Simulation summary

- orthorhombic Zr2Si3S in #63: r²SCAN modulus of rigidity (G) 97 GPa, elastic modulus 234 GPa
- tetragonal Al4RuLaSi2 in #123: r²SCAN volume per atom 18 Å³ per atom
- orthorhombic PtBa2H4 in #62: r2SCAN+rVV10 formation energy -0.6 eV/atom
- cubic SnPd6Gd in #225, (1 1 1)-oriented surface: r²SCAN E_surf 1.3 J/m^2
- monoclinic GaAsO4 (gallium arsenate) in #14, (1 1 -1)-oriented surface: r2SCAN+rVV10 E_vac − E_CBM (semilocal DFT) 6.26 eV, semilocal IP 8.22 eV
- tetragonal HfSi (hafnium monosilicide) in #139: r²SCAN formation energy -0.3 eV/atom; vs experiment: HfSi (Pnma): formation enthalpy -142 kJ/mol (298 K)
- rhombohedral ZrCuNS in #166: r²SCAN crystallographic density D_x 5.85 g/cc, atomization energy per atom 5.61 eV/atom
- rhombohedral In2TaTi2C2 in #166: GGA-PBEsol formation energy -0.7 eV/atom